The reaction H(surface) + 1/2 I2(g) → I(surface) + 1/2 H2(g) on Si(100)-(2×1), with one H on each dimer atom, after replacing 1.7 H per nm² by I (1.18 nm² cell) was studied in r2SCAN+rVV10 (remark: this method missed its lab check on metals), where its mean reaction energy (from zero up to this coverage) equals -1.01 eV.
AlMeCl2 adsorbed on α-cristobalite SiO2(101) with 2.4 OSiMe3 and 2.4 OH per nm² (coverage 0.61 per nm², intact) was studied in rev-vdW-DF2//r2SCAN+rVV10 (remark: not checked against measurements; distant slab atoms move, so it may depend on the cell's size; one of several forms of this termination; counts from the monomer, though the vapour can be largely dimers), where its adsorption energy (negative if bound) equals -1.19 eV.
Within HSE06-D3(BJ)//r2SCAN+rVV10 with a ωB97M-V cluster correction, the reaction CH3* → CH2* + H* (decomposition of an adsorbed fragment; the group's H moves to a surface C atom that is two bonds from its site) at two neighbouring top atoms (C-CH3 and bare C) on otherwise H-covered diamond(111) (0.88 nm² cell) (remark: not checked against measurements) is found to have a reaction energy of -0.01 eV.
Within ωB97M-V//ωB97X-D3(BJ), the gas-phase dissociation SbI2⁺ → SbI + I⁺ (remark: not checked against measurements) is found to have a dissociation energy at 0 K of 4.37 eV.
the reaction Rh(acac)(cod)* → Rh(CH3C(O)CHC(CH2)O)(cod)* + H* on Rh(111) (acac: acetylacetonate, cod: 1,5-cyclooctadiene) was studied in harmonic transition-state theory on optB88-vdW//rev-vdW-DF2 (remark: the same calculation in rev-vdW-DF2 missed its lab check on barriers), where its log10 of the forward rate constant in s⁻¹ (200 °C) equals 8.4, its log10 of the forward rate constant in s⁻¹ (300 °C) equals 9.2, its log10 of the forward rate constant in s⁻¹ (400 °C) equals 9.8, its log10 of the backward rate constant in s⁻¹ (300 °C, per site at unit coverages) equals 6.5 and its log10 of the reaction probability per collision from the gas (300 °C) equals 0.0.
An O atom (bonded to 1 In and 2 Ga; 2.15 Å from the defect) at an O vacancy (charge +2; the missing O was bonded to 2 In and 2 Ga; nearest metals In at 2.1 Å, Ga at 2.4 Å, Ga at 2.5 Å, In at 2.5 Å and Ga at 3.6 Å) in amorphous In-Ga oxide (In:Ga = 1:2) was studied in r2SCAN (remark: such values missed their lab check; a learned potential made the glass), where its quadrupole coupling C_Q of ¹⁷O equals 6.21 MHz and its field-gradient asymmetry η equals 0.26.
the Σ27 (552)[1-10] symmetric tilt grain boundary in bcc Ta was studied in PBEsol (remark: not checked against measurements; may depend on the cell's size), where its work of separation equals 4.38 J/m².
initially bare monoclinic ZrO2(-111), after adsorbing 6.8 HCl per nm² (1.33 nm² cell) was studied in r2SCAN+rVV10 (remark: a rebuilt layer, which a real surface needn't reach; from a provisional projection), where its mean H-O ICOHP (added H bonded to 1 O) equals -8.71 eV and its mean H-O bond order ICOBI (added H bonded to 1 O) equals 0.69.
A top La atom (originally bonded to 8 Cl) carrying 2 CO on (101̄0) LaCl₃ (1.96 nm² surface cell) was studied in r2SCAN+rVV10 (remark: a state may be metastable), where its Bader charge of the La atom equals 2.16 e, its total Bader charge of the ligands equals 0.00 e, its outward displacement of the La atom equals 0.25 Å, its length of the La atom's shortest bond to the surface equals 2.89 Å and its number of the La atom's remaining bonds to the surface equals 8.
Within HSE06//r2SCAN+rVV10, Cl-substituted rutile TiO₂(110) (initially bare, 1.7 O/nm² replaced, 2 Cl per O) (1.15 nm² surface cell) (remark: a rebuilt layer, which a real surface needn't reach; sensitive to the slab's thickness) is found to have a highest occupied level of the slab's upper half (relative to vacuum) of -8.94 eV and a lowest unoccupied level of the slab's upper half (relative to vacuum) of -5.47 eV.
the gas-phase reaction Al(C2H5)2I → Al(C2H5)2 + I was studied in CCSD(T)//PBE0-D3(BJ) (remark: not checked against measurements), where its reaction enthalpy at 298 K equals 366.5 kJ/mol.
H_i in an m-HfO₂(001) stack with TaC(001) electrodes on both sides (3.8 Å into the electrode, measured from interface 2, 7.5×10¹³/cm²) was studied in PBEsol (remark: one site in one model; not checked against measurements), where its formation energy at the electrode's Fermi level (against H2 molecules) equals 1.54 eV.
Within TASK, near-interface Si dangling bond (back bonds: 2 Si, 1 O) in an Al₂O₃/SiO₂/Si(001) stack (0.5 Å above the lower Si(001)/SiO₂ interface, in the Si, interface 4) (remark: one site in one model; the same calculation in HSE06 failed its lab check) is found to have a transition level above valence band of Si (+1/0) of 0.13 eV.
The point defect Tiᵢ in β-Si₃N₄ (charge +2, spin 1, about S6 symmetry, nucleus: Ti with 6 N at 2.39 Å, part of the defect and with the most spin) was studied in PBEsol on HSE06 geometries (remark: transition-metal guests' couplings missed their lab check; much of the isotropic part may be the PAW potential's error; the orbital term is left out, and may be large), where its isotropic ⁴⁷Ti hyperfine coupling a equals 30.1 MHz.
Within r2SCAN+rVV10, one carbon atom on free-standing single-layer hexagonal BN containing a single nitrogen vacancy (the relaxed defect's two sides differ, and one is called the upper, where it lands from above) is found to have a height above the sheet's mid-plane of 0.07 Å, a Bader charge of C of -2.13 e, a magnetic moment in the PAW sphere of C of 0.31 μB, a shortest distance from the guest C to the sheet's B of 1.50 Å, a largest displacement of an atom of the sheet of 0.47 Å and a net spin moment of 1 μB.
wurtzite-type Al₀.₇₅Sc₀.₂₅N containing O at 12.5% of anion sites and charge-balancing cation vacancies at 4.17% of cation sites (zero stress, one Al₃₄Sc₁₂N₄₂O₆ SQS supercell, coherent switching path through the planar layered-hexagonal structure) was studied in PBEsol (remark: not checked against measurements), where its switching barrier equals 89.9 meV per formula unit and its energy of the reversed state relative to the start, with the dopants left in place equals 21.6 meV per formula unit.
Within PBE0-D3(BJ), gaseous Ru(EtCp)2 is found to have a shortest Ru-C distance (centre to ligand) of 2.169 Å, a longest Ru-C distance (centre to ligand) of 2.181 Å, an intrinsic atomic orbital charge on the central Ru of 0.57 e and a Bader charge on the central Ru of 0.61 e.
Within r2SCAN + spin-orbit coupling, anyuiite (AuPb₂) (r2SCAN-relaxed structure) is found to have a product ρλ of resistivity and mean free path (constant mean free path, along a) of 16.1 ×10⁻¹⁶ Ω m², a product ρλ of resistivity and mean free path (constant mean free path, along c) of 19.7 ×10⁻¹⁶ Ω m² and a product ρλ of resistivity and mean free path (constant mean free path, from the conductivity's mean over directions) of 17.1 ×10⁻¹⁶ Ω m².
Within RPBE, ScGe₂ (space group Cmcm) (remark: not checked against measurements) is found to have a ballistic conductance per area (across the (111) plane) of 0.611 ×10¹⁵ S/m² and a ballistic conductance per area (mean over all planes) of 0.579 ×10¹⁵ S/m².
SnCl4 adsorbed on amorphous Si₂N₂O substrate exposing 1.7 NH₂, 3.4 OH and 3.4 NH sites per square nanometer (in-plane cell area 1.18 nm², pressure of the gas 10 Pa) was studied in transition-state theory on rev-vdW-DF2//r2SCAN+rVV10 (remark: not checked against measurements; one patch of a glass that a learned potential made; the slab has a lower form), where its log10 of the equilibrium fractional coverage by the intact molecule, ignoring reactions (250 °C) equals -4.8.
Within r2SCAN, the Σ85 (760)[001] symmetric tilt grain boundary in fcc Ir (remark: a lower structure may exist) is found to have a shortest Ir-Ir distance of 2.49 Å.
the transition structure for gas-phase silyl-group transfer between MoO₂Cl₂ and SiHCl₃ to form MoO₂(SiCl₃)Cl and HCl (singlet pathway) was studied in ωB97X-D3(BJ), where its H-Cl distance (forming bond) equals 1.46 Å and its H-Cl Mayer bond order (forming bond) equals 0.54.
the gas-phase dissociative ionization e⁻ + CH2NHMe → CH2=NH⁺ + CH3 + 2 e⁻ (parent molecule: methylaminomethyl radical) was studied in CCSD(T)//ωB97X-D3(BJ) (remark: not checked against measurements), where its thermochemical threshold energy at 0 K equals 10.67 eV.
Within HSE06, H interstitial in amorphous In₂O₃ (remark: a learned potential made the glass; the activation energy is too high, to judge by measurements) is found to have a standard deviation over samples of the long-range migration barrier from the deepest site (charge +1) of 0.08 eV.
An In atom (neighbours O at 2.09, 2.10, 2.18, 2.18 and 2.21 Å; nearest metal Zn at 3.26 Å; 4.86 Å from the defect) at an O vacancy (charge +1; the missing O was bonded to 2 In and 1 Ga; nearest metals In at 2.1 Å, In at 2.2 Å, Ga at 3.0 Å, In at 3.2 Å and Ga at 3.5 Å) in InGaZnO₄ with an amorphous structure was studied in r2SCAN (remark: a learned potential made the glass; it may ionize in a larger cell; this form is never the stable one in HSE06), where its net s spin on the atom (in its PAW sphere) equals 0.008 electrons, its net p spin on the atom (in its PAW sphere) equals 0.004 electrons and its net d spin on the atom (in its PAW sphere) equals 0.001 electrons.
3C-SiC (F-43m) with Ga on 3.7% of the C sites (1.8×10²¹ cm⁻³) (periodic array of neutral dopants, at the undoped r2SCAN lattice, no spin-orbit coupling) was studied in r2SCAN (remark: not checked against measurements; the valence band edge is ill-defined), where its calculated mean energy of the second-lowest majority-spin impurity band in the gap (above the valence band edge) equals 1.07 eV, its calculated bottom of the second-lowest majority-spin impurity band in the gap (above the valence band edge) equals 0.70 eV, its calculated top of the second-lowest majority-spin impurity band in the gap (above the valence band edge) equals 1.44 eV, its filling of the second-lowest majority-spin impurity band in the gap equals 95 %, its share on Ga of the second-lowest majority-spin impurity band in the gap equals 30 % and its share on Ga's neighbors of the second-lowest majority-spin impurity band in the gap equals 24 %.
the reaction Hf(N(CH3)2)(NH2)* → Hf(N(CH3)2)* + NH2* on Hf/N-terminated HfN(100) was studied in harmonic transition-state theory on optB88-vdW//rev-vdW-DF2 (remark: the same calculation in rev-vdW-DF2 missed its lab check on barriers; the program warned about an electronic state), where its log10 of the forward rate constant in s⁻¹ (200 °C) equals -1.7, its log10 of the forward rate constant in s⁻¹ (300 °C) equals 0.8, its log10 of the forward rate constant in s⁻¹ (400 °C) equals 2.6 and its log10 of the backward rate constant in s⁻¹ (300 °C, per site at unit coverages) equals 12.9.
the third transition state in the aqueous cleavage of the Ge-O bond of GeCl3-OGeH3 (a cluster model of GeO2) by water (3 further explicit waters, in pure water, associative path; at this point: H transfer) was studied in B3LYP-D4/C-PCM, where its Ge-O distance (bond to the leaving group) equals 1.903 Å and its magnitude of the imaginary frequency equals 607 cm-1.
Within PBEsol, Sr₅Ti₄O₁₃ (Ruddlesden-Popper) ((001) film at -2% biaxial strain, space group Ccce) (remark: not checked against measurements) is found to have a lowest zone-center optical phonon (44-atom cell, no LO-TO splitting) of 63 cm-1 and a highest zone-center optical phonon (44-atom cell, no LO-TO splitting) of 855 cm-1.
Within PBE0-D3(BJ)/SMD//B3LYP-D4 with 12 explicit outer waters, the reaction [Cu(C₃H₄N₂)(H₂O)₅]²⁺ ⇌ [Cu(C₃H₄N₂)(OH)(H₂O)₃]⁺ + H₂O + H⁺ in aqueous solution (ligand, in any protonation state: pyrazole) (remark: the same calculation in ωB97M-V/SMD missed its lab check; the method's mean absolute error on like measurements is 2.2 log units) is found to have a pKa at 25 °C of 3.2.
Within RPBE//rev-vdW-DF2, bond scission in CH₃OH* giving CH₃* and OH* on C49-TiSi₂(021) terminated by Si atoms (lattice constants a < c < b) (remark: not checked against measurements) is found to have a reaction energy (each species adsorbed separately) of -1.91 eV.
Within ωB97M-V//ωB97X-D3(BJ), the gas-phase dissociation ZnBr2⁻ → ZnBr + Br⁻ (remark: not checked against measurements) is found to have a dissociation energy at 0 K of 1.75 eV.